{"formula": "gallium monophosphide", "case": "H_{i}-V_{Ga}, charge 0, spin 1, about C3v symmetry, nucleus: Ga with 4 P at 2.34 to 2.37 Å, 2.34 Å from the atom with the most spin, mean of 3 alike", "xc": "r2SCAN on HSE06 geometries", "remark": "the isotropic part lacks core polarization; in a test radical the isotropic part was over 25% off the all-electron value", "isotropic hf interaction constant a of ⁶⁹Ga [MHz]": -22.2, "⁶⁹Ga anisotropic hyperfine parameter b (A∥ = a + 2b) [MHz]": -0.73}
{"formula": "beta-gallium sesquioxide", "sg": "C2/m", "case": "Li_{i}-Be_{Ga}, charge +1, spin 1/2, on the Ga site with 4 O at a mean 1.84 Å, about Cs symmetry, nucleus: Ga with 5 O at 1.82 to 1.99 Å and 1 Li at 2.36 Å, 2.35 Å from the atom with the most spin", "xc": "DD-PBE0 on HSE06 geometries", "remark": "the isotropic part lacks core polarization", "isotropic hf interaction constant a of ⁶⁹Ga [MHz]": -90.0, "⁶⁹Ga anisotropic hyperfine parameter b (A∥ = a + 2b) [MHz]": 2.36}
{"formula": "gallium mononitride", "case": "Li_{Ga}-Al_{Ga}, charge -1, spin 1/2, about C1 symmetry, nucleus: Ga with 4 N at 1.93 to 1.97 Å, 1.94 Å from the atom with the most spin", "xc": "HSE06", "remark": "the isotropic part lacks core polarization", "isotropic hf interaction constant a of ⁶⁹Ga [MHz]": -93.7, "⁶⁹Ga anisotropic hyperfine parameter b (A∥ = a + 2b) [MHz]": -0.39}
{"formula": "gallium monoarsenide", "case": "H_{i}-B_{Ga}, charge 0, spin 1/2, about C3v symmetry, nucleus: Ga with 4 As at 2.44 to 2.46 Å, 5.95 Å from the atom with the most spin, mean of 3 alike", "xc": "r2SCAN on HSE06 geometries", "remark": "the isotropic part lacks core polarization; in a test radical the isotropic part was over 25% off the all-electron value", "isotropic hf interaction constant a of ⁶⁹Ga [MHz]": 45.0, "⁶⁹Ga anisotropic hyperfine parameter b (A∥ = a + 2b) [MHz]": 3.98}